DFT results

According to MACE-MPA-0 (machine-learned potential), LiBiZr₂O₆ (#12) (remark: without LO-TO splitting) has an ω_max(Γ) of 731 1/cm.

According to PBE, antifluorite Rb2Se (Fm-3m) (+1.6% biaxial strain in the (110) plane) (remark: without LO-TO splitting) has an ω_max(Γ) of 92 1/cm.

According to PET-MAD-S 1.6 (machine-learned potential), PbCd₂Se₃ (#164) (remark: without LO-TO splitting) has an ω_max(Γ) of 163 1/cm.

At the PBEsol level, Sc₂ReO₅ (#85) (remark: without LO-TO splitting) shows an ω_max(Γ) of 806 1/cm.